cubic double perovskite strontium gallium tantalate by DFT (PBE) => heat of formation -2.74 eV/atom
rubidium cobalt telluride RbCoTe$_{2}$ (P-1, no. 2) by r²SCAN+rVV10 => heat of formation -0.49 eV/atom
Sc-Pt-Sn compound Sc$_{3}$Pt$_{2}$Sn$_{3}$ (P6$_{3}$/mcm, no. 193) by DFT (r2SCAN) => heat of formation -0.60 eV/atom
Li2Mn3Te4 (I-42m) by r²SCAN+rVV10 => heat of formation -0.69 eV/atom
Hf-Cu-Sn compound Hf$_{5}$CuSn$_{3}$ (P6$_{3}$/mcm, no. 193) by DFT (PBEsol) => heat of formation -0.44 eV/atom
TlAuBr3 (I4/mmm) by HSEsol => heat of formation -0.46 eV/atom
BaCa$_{3}$As$_{2}$O (I4mm, no. 107) by r²SCAN+rVV10 => heat of formation -1.98 eV/atom
La2CCl2 (P-3m1) by r²SCAN+rVV10 => heat of formation -1.68 eV/atom
radium actinium tantalum oxide Ra$_{2}$AcTaO$_{6}$ (C2/m, no. 12) by DFT (r2SCAN) => heat of formation -3.27 eV/atom
Nd-Mg-Ag compound NdMgAg$_{2}$ (R-3m, no. 166) by DFT (r2SCAN) => heat of formation -0.28 eV/atom
BiScTe3 (R3m) by rev-vdW-DF2 => heat of formation -0.71 eV/atom
CaSiO$_{2}$(OH)$_{2}$ (I4cm, no. 108) by r²SCAN+rVV10 => heat of formation -2.38 eV/atom